Simulation summary

Calculations on TiWN2 (P-6m2) (ordered P-6m2 structure with 8% unlike-atom pairs) with r²SCAN yield a calculated energy gap of 0.00 eV.
With RPBE+D3(BJ), we obtain for Ga2AlP3 (P3m1) (+2.4% biaxial strain in the (0001) plane) a calculated energy gap of 1.32 eV.
Calculations on ScGaAl2O6 (R3) (biaxially strained by +4.5% in the (0001) plane, cell otherwise fixed) with HSEsol yield a calculated energy gap of 4.71 eV.
With GGA-PBEsol, we obtain for ordered Cd0.2Hg0.8S (R3m) (biaxially strained by -0.8% in the (0001) plane) a calculated energy gap of 0.00 eV.
Calculations on Fe5Pd2PtNi2 (P4mm) with rSCAN yield a calculated energy gap of 0.00 eV.
With r²SCAN, we obtain for In2GaAlN4 (P3m1) (P3m1 order with 10% unlike pairs) a calculated energy gap of 0.50 eV.
Calculations on AgPO2 (P4mm) with PBE+D3(BJ) yield a calculated energy gap of 0.00 eV.
Calculations on Cu2GaInO4 (P-3m1) with MS2 yield a calculated energy gap of 0.40 eV.